## single H adsorbate per surface cell on the Si-terminated (111) surface of fluorite CoSi2, cut with its top layer 0.77 Å above the next (Co) layer, 147 Å² surface cell
r²SCAN results
avg. Co-H bond length, deposit–substrate: 1.60 Å
avg. Si-H bond length, deposit–substrate: 1.71 Å